DFT results

At the vdW-DF-cx level, Sb4P3Cl3 (Pm) shows a D(E) averaged from about 0.4 eV below to about 0.4 eV above EF of 0.167 states/eV per atom.
At the EAM (force field) level, the (100) face of Pd2Pt3 (C2/m) (thickness t = 4.0 Å) shows an E_surf of 2.19 J/m².